Formula  Symmetry  Case  Theory  Remark  Result
BiAsSe3  R3m  electrons  HSE06 with spin–orbit coupling  -  peak thermoelectric power factor per relaxation time at 300 K for a thermopower magnitude of 100 μV/K or more 1.9 ×10¹⁰ W/(m K² s); peak thermoelectric power factor per relaxation time at 600 K for a thermopower magnitude of 100 μV/K or more 9.0 ×10¹⁰ W/(m K² s); peak thermoelectric power factor per relaxation time at 900 K for a thermopower magnitude of 100 μV/K or more 27 ×10¹⁰ W/(m K² s)
orthorhombic SrGeSe2  Pmc21  holes  r2SCAN with spin–orbit coupling  The undoped crystal's own electrons and holes change the coefficient by 10 μV/K or more up to 10¹⁸ per cm³ at 900 K, and the second set's often at heavier doping and lower temperature too. Those values hang on the gap, and on giving electrons and holes the same relaxation time. r2SCAN usually makes a gap too narrow. HSE06 gives these bands a gap of 1.07 eV  absolute Seebeck coefficient S(T = 300 K) at doping level N = 1e+18 cm⁻³ 475 μV K⁻¹; absolute Seebeck coefficient S(T = 300 K) at doping level N = 1e+19 cm⁻³ 286 μV K⁻¹; absolute Seebeck coefficient S(T = 300 K) at doping level N = 1e+20 cm⁻³ 137 μV K⁻¹; absolute Seebeck coefficient S(T = 300 K) at doping level N = 1e+21 cm⁻³ 59 μV K⁻¹
Mg2ZnSeS2  Cmc21  -  r2SCAN  -  root mean square displacement (RMSD) of Mg along the crystallographic a axis at 298 K 0.112 Å; rms displacement of Mg along the b axis at 298 K 0.110 Å; rms displacement of Mg along c at 298 K 0.116 Å; root mean square displacement (RMSD) of Zn along the crystallographic a axis at 298 K 0.110 Å; rms displacement of Zn along the b axis at 298 K 0.113 Å; rms displacement of Zn along c at 298 K 0.116 Å
rhombohedral BaZnF6  R-3m  -  r2SCAN  has imaginary modes  largest imaginary phonon frequency -45 cm^-1
orthorhombic YAsSe  Pnma  -  r2SCAN  -  average volume per atom 22.5 Å³/atom
YbClF  P4/nmm  at 600 K  r2SCAN  -  κL 1.4 W m⁻¹ K⁻¹; monoisotopic lattice thermal conductivity 1.4 W m⁻¹ K⁻¹; κL at 100 nm grain size 1.2 W m⁻¹ K⁻¹; thermal diffusivity due to phonons 0.58 mm²/s; CV/V 2.37 MJ/(m³ K); heat-capacity-weighted anharmonic linewidth (% of frequency) 7.7
orthorhombic BaAu2GeS4  I222  -  r2SCAN+rVV10  -  F_vib including zero-point energy at 50 K 32 meV/atom; F_vib including zero-point energy at 100 K 26 meV/atom; F_vib including zero-point energy at 200 K 2 meV/atom; F_vib including zero-point energy at 298 K -32 meV/atom; F_vib including zero-point energy at 600 K -177 meV/atom; F_vib including zero-point energy at 1000 K -429 meV/atom
AgInGeS4  I-4  at 600 K  r2SCAN+rVV10  -  phonon frequency at 50% of cumulative κ_lat (grain size 100 nm) 32 cm^-1; phonon frequency at 90% of cumulative κ_lat (grain size 100 nm) 80 cm^-1
benitoite-type BaSi4O9  -  -  r2SCAN  -  r2SCAN band gap at 300 K 4.25 eV
La7Mo7O30  R-3  -  r2SCAN+U  -  average linear CTE at 1000 K 9.4 ppm/K; average linear CTE at 1300 K 9.4 ppm/K
Rb2LaNb2O7Cl  P4/mmm  -  r2SCAN  has imaginary modes  largest imaginary phonon frequency -124 cm^-1; maximum phonon frequency 930 cm^-1
monoclinic BeSiAsP  Cc  -  HSE06 with spin–orbit coupling  -  electrical conductivity per relaxation time σ/τ of the undoped material at 900 K 0.00036 ×10¹⁸ per Ω m s
triclinic VBr3 (vanadium(III) bromide)  P-1  evaluated at temperature T = 600 K  r2SCAN+U+rVV10  -  cubic anharmonic force as a percentage of the harmonic force at classical thermal displacements 29; percentage share of four-phonon interactions in the scattering of heat-conducting phonons 17; Wigner coherence term as a percentage of total κL 14
stannite CuZn2InS4  I-42m  -  r2SCAN  -  VBM shift per unit temperature at 300 K excluding lattice expansion 0.09 meV/K; fixed-lattice zero-point renormalisation of the valence band edge 35 meV; valence band edge shift at 300 K (fixed lattice) 50 meV
Ba2Ag(PO4)2  C2/m  -  r2SCAN  -  calculated energy gap 0.82 eV
Cs2SiAs2  Ibam  -  r2SCAN with spin–orbit coupling  -  intrinsic carrier concentration at 900 K 3.4e+16 cm^-3